First-principles data

Formula  Space group  Theory  Elastic-constant Debye temperature T_D [K]
Ba4CaBi2O2  P4/mmm  HISS+SOC  197.0
Rb2CdF2I2  I4/mmm  BEEF-vdW  142.7
Cu2ZnSnSeTe3  Cm  GGA-PBEsol  216.5
NaLuTe2  P-3m1  GGA-PBEsol  191.0